First-principles data

With TASK, we obtain for interstitial O near the interface of Al2O3 on cation-terminated In0.5Ga0.5As(001) (9.0 Å into the In0.5Ga0.5As from interface 2, the lower cation-terminated (001) face of In0.5Ga0.5As against Al2O3, bonded to 1 As + 1 Ga at charge 0, bonded to 2 Ga + 2 In at charge -2) (remark: one site in one model; shallow levels aren't counted) a stable charge state q for EF anywhere in the In₀.₅Ga₀.₅As band gap of 0.00 e.